Simulation summary

Compound & Space group & Method & Net magnetic moment [μB/atom] \\
\hline
Mg3ZnSe4 & Pm & HSEsol & 0.0 \\
Pb(OH)$_2$ & Cmc2$_1$ & r2SCAN+rVV10 & 0.0 \\